Simulation summary

Calculations on a substitutional Ni impurity at the Os site in OsAl (Pm-3m) (rich limits set by the pure elements or spontaneous vacancies, ignoring other compounds) with DFT-r2SCAN (remark: not checked against measurements) yield a solution energy (Os-rich, Ni from bulk Ni) of -0.52 eV and a solution energy (Al-rich, Ni from bulk Ni) of -1.41 eV. With RPBE on r2SCAN geometries, we obtain for Ir on Zr's site in ZrN (Fm-3m) (remark: not checked against measurements) a solution energy (against bulk Ir and bulk Zr) of 5.22 eV. Calculations on a substitutional La impurity at the Pd site in Pd2Si (P-62m) (the lowest of the inequivalent sites, rich limits set by the pure elements or spontaneous vacancies, ignoring other compounds) with DFT-r2SCAN (remark: not checked against measurements) yield a solution energy (Pd-rich, La from bulk La) of 0.20 eV and a solution energy (Si-rich, La from bulk La) of -0.84 eV. Calculations on an added cobalt atom in amorphous SiO2 with OH/Si = 1/6 (charge 0, mean over cells' lowest sites) with DFT-r2SCAN (remark: not checked against measurements; the glass is a bond-switching model) yield a solution energy (against bulk Co) of 2.05 eV and a solution energy (against a free Co atom) of -2.58 eV. Calculations on interstitial Ni in NbB2 (P6/mmm) with DFT-r2SCAN (remark: not checked against measurements; the ideal crystal is unstable in this method; it pushes an atom of B off its site) yield a solution energy (against bulk Ni) of 4.54 eV. With PBEsol on r2SCAN geometries, we obtain for an extra Rh atom in densified amorphous SiO2 (charge +3, Fermi level at mid-gap, mean over cells' lowest sites) (remark: not checked against measurements; the glass is a bond-switching model) a solution energy (against bulk Rh) of 9.33 eV and a solution energy (against a free Rh atom) of 2.65 eV. With DFT-r2SCAN, we obtain for a substitutional Sn impurity at the Sc site in ScAl (Pm-3m) (remark: not checked against measurements; may not be converged with the cell's size) a solution energy (against bulk Sn and bulk Sc) of 1.58 eV. With RPBE on r2SCAN geometries, we obtain for the Li interstitial in Ta (Im-3m) (remark: not checked against measurements) a solution energy (against bulk Li) of 3.97 eV. Calculations on the Os interstitial in TaC (Fm-3m) with optB86b-vdW on r2SCAN geometries (remark: not checked against measurements) yield a solution energy (against bulk Os) of 10.12 eV. Calculations on a substitutional In impurity at the N site in VN (P-6m2) (rich limits set by the pure elements or spontaneous vacancies, ignoring other compounds) with PBEsol on r2SCAN geometries (remark: not checked against measurements; a structure wasn't relaxed in its final electronic state) yield a solution energy (V-rich, In from bulk In) of 10.72 eV and a solution energy (N-rich, In from bulk In) of 13.47 eV. Calculations on the O interstitial in Ti2CN (I4_1/amd) (most stable site, O takes a site of N and pushes that atom out, O next to 6 Ti and 1 C, one N atom moved from its own site to a site of C, host C displaced off the lattice sites, O taken from O2 gas) with r2SCAN+rVV10 on rescaled r2SCAN geometries (remark: not checked against measurements; the lowest interstitial has a host atom off its site, which may take a high barrier to reach; in the undisturbed crystal it would dissolve less, bind to vacancies much more strongly and perhaps move faster) yield a solution energy (without zero-point energy) of 0.67 eV and a solution energy (with zero-point energy from r2SCAN) of 0.69 eV. With PBEsol on r2SCAN geometries, we obtain for the Na interstitial in Ti2AlN (P6_3/mmc) (remark: not checked against measurements) a solution energy (against bulk Na) of 4.89 eV.